Ta5WMo6 (Immm), (001) surface, 20.3 Å film
functional: HSE
electron work function: 4.7 eV